ωB97M-V//ωB97X-D3(BJ) run on dissociation of gas-phase SnHBr⁺ into SnH⁺ and Br (remark: not checked against measurements) finished: dissociation energy D_0 = 1.57 eV
ωB97M-V//ωB97X-D3(BJ) run on gas-phase dissociation MoCl4(OMe)⁺ → MoCl3(OMe)⁺ + Cl (remark: not checked against measurements; far from the other functionals) finished: dissociation energy D_0 = 1.61 eV